First-principles data

| Formula | Case | Functional | Remark | E$_{b}$/n relative to isolated gas-phase atoms (positive = bound) [eV] |
|---|---|---|---|---|
| 4-atom Sb nanocluster on the (101) face of α-cristobalite SiO$_{2}$ carrying 2.4 Me3SiO groups/nm² and 2.4 OH groups/nm² | best structure from the search, no reaction with the substrate | r2SCAN+rVV10 | this method missed its lab check; may include a change of the surface itself | 2.37 |
| 5-atom Sn cluster adsorbed on H-passivated Si(100)-2×1, one H bonded to every dimer atom | best structure from the search, no reaction with the substrate | rev-vdW-DF2 | the same calculation in r2SCAN+rVV10 missed its lab check; rests on an intact structure that is metastable against reacting with the surface; the program warned about an electronic state | 2.58 |